Computed values

compound  space group  functional  ΔH$_{mix}$ relative to CaTiSeO$_{6}$ (P312) and CaSiSeO$_{6}$ (P312) [meV/atom]
Ca2TiSiSe2O12  C2  hybrid DFT (HSE06)  5.912